First-principles data

MACE-MPA-0 (machine-learned potential) run on SnGe3Si6 (space group No. 119) finished: volume = 22.6 A^3/atom
GFN1-xTB (tight binding) run on GeSi2 (space group No. 156), uniaxial strain ∥ [0001]: +2.4% finished: E_strain = 5.106 meV/atom, uniaxial tensile stress (negative in compression) = 2.974 GPa
OFR2 run on Ba2AuCu (space group No. 38), at the lattice parameters of Ca2AuCu finished: theoretical band gap E_g = 0.00 eV
DFT-LDA run on SnSi7 (space group No. 156) finished: volume = 21.3 A^3/atom
r²SCAN run on Sc2HfInC (space group No. 123) finished: volume = 18.5 A^3/atom
r²SCAN run on Lu3ScTi2Co6 (space group No. 8) (remark: doubtful) finished: volume = 15.7 A^3/atom
M08-SO run on Mg2Zn3S5 (space group No. 160) finished: theoretical lowest direct bandgap = 5.373 eV
GGA-PBEsol run on Na2Li4AsSb (space group No. 25) (remark: without LO-TO splitting) finished: highest-frequency Γ mode without LO–TO splitting = 423 cm⁻¹